1. low quartz (O2Si), (P(Si) + As(Si)) complex, defect charge -1, electron spin 1/2, point symmetry ~C1: r2SCAN on HSE06 geometries (remark: this charge is never the stable one) sum of As atomic spin populations 0.67 electrons, sum of O atomic spin populations 0.30 electrons, sum of P atomic spin populations 0.01 electrons, sum of Si atomic spin populations 0.02 electrons
2. interstitial Na in amorphous SiOCN containing 11% H, midgap Fermi level: r2SCAN (remark: not checked against measurements; the glass is a bond-switching model) equilibrium charge state 1 e
3. amorphous In-Zn-O with In:Zn = 1:2, Zn atom (bonded to 4 O at 1.91 to 2.02 Å) (the lower in coupling of 2 such), quenched, defect-free, sample ID 1: r2SCAN (remark: such values missed their lab check; a learned potential made the glass; the sign means little, as η is near 1) electric quadrupole interaction constant C_Q(⁶⁷Zn) 17.1 MHz, EFG asymmetry parameter η 0.98
4. gaseous Ru(EtCp)(dmpd), dmpd: 2,4-dimethylpentadienyl: PBE0-D3(BJ) shortest Ru–C bond distance between the central atom and a ligand 2.143 angstrom, longest center-to-ligand Ru-C distance 2.214 angstrom, q_IAO of the central Ru 0.66 e, QTAIM atomic charge q(Ru) at the central atom 0.68 e
5. AlNi (space group Pm-3m), vacancy-mediated Zr diffusion, Al-site substitutional–vacancy pair, vacancy also on the Al site: PBEsol on r2SCAN geometries (remark: not checked against measurements) Eb(solute–vacancy), with Eb > 0 for attraction 0.52 eV
6. wurtzite GaN co-doped with Ca (8.33% of cation sites) and Hf (8.33% of cation sites), (0001) growth plane, +2% biaxial strain, disorder represented by a single quasi-random Ga40Ca4Hf4N48 supercell: r2SCAN (remark: the same calculation in r2SCAN+rVV10 missed its lab check) ε∞,⊥ 5.77, optical dielectric constant along the c-axis 5.85
7. Nb_W–H_ad complex in free-standing monolayer 2H-WSe2: HSE06 (remark: the same atoms are lower as another defect; not checked against measurements) formation energy when neutral (from bcc Nb, H2 gas and bcc W) -0.42 eV
8. hydroxylated α-Al2O3(0001), with 15.3 bridging OH per nm², C atom (in C5HF6O2, which has no bond to the surface; bonded to 3 F and C; one of 2 alike) of reacted hexafluoroacetylacetone (enol) (split into C5HF6O2 (with no bond to the surface) and H (on O)), coverage 0.73 per nm²: r2SCAN on r2SCAN+rVV10 geometries (remark: other products may be lower) ground-state Bader charge of C 1.83 e, Bader charge of C with the core hole (hole charge included) 0.90 e, number of electrons gained by the adsorbate on core-hole formation from Bader analysis, which overestimates the charge transfer 0.06, CLS_max − CLS_min for C 1s over like atoms (initial state) 0.16 eV
9. monoclinic HfO2, Mo(i) defect, charge +1, spin 1/2, about C1 symmetry, nucleus: O with 1 Mo at 2.10 Å and 3 Hf at 2.10 to 2.18 Å, 2.1 Å from the atom with the most spin: r2SCAN on HSE06 geometries (remark: in a test radical the isotropic part was over 25% off the all-electron value) ¹⁷O isotropic hyperfine coupling constant -1.54 MHz, A_dip(¹⁷O) (A∥ = A_iso + 2A_dip) -2.91 MHz
10. otherwise H-covered Si(001)-2×1, with its top two layers of Ge, reaction Cl* + H* → HCl(g) (recombinative desorption) at the two atoms of one dimer (Ge-Cl and Ge-H), surface supercell of 2.36 nm²: HSE06-D3(BJ)//r2SCAN+rVV10 (remark: r2SCAN+rVV10 missed its lab check on barriers) activation energy 1.82 eV, activation energy of the reverse reaction starting from the adsorbed products 0.06 eV, overall energy barrier including desorption (largest rise from any state to a later one) 2.10 eV
11. the gas-phase dissociative electron attachment e⁻ + GaBr2I → GaBrI + Br⁻: ωB97M-V//ωB97X-D3(BJ) (remark: not checked against measurements) minimum energy thermochemically required for the reaction at 0 K 0.13 eV
12. dissociation of adsorbed cyclo[C(C(CH2)(CH3))CH(O)CHC(CH2)CHCH] into cyclo[C(C(CH2)2)CH(O)CHC(CH2)CHCH]* and H* on Ru(0001): r2SCAN+rVV10//rev-vdW-DF2 (remark: the same calculation in rev-vdW-DF2 missed its lab check) energy barrier for the surface reaction from the adsorbed initial state 0.09 eV